DFT results

When HfCl₄ on the clean bixbyite Y₂O₃(111) surface (coverage 0.52 × 10¹⁴ cm⁻², molecular state) is calculated with r2SCAN+rVV10 (remark: at best metastable, as a reacted form is lower in r2SCAN+rVV10), the shortest bond from adsorbate Cl to surface Y is 2.88 Å, the shortest bond from adsorbate Hf to surface O is 1.88 Å and the largest change in Hf-Cl bond length on adsorption is 0.219 Å.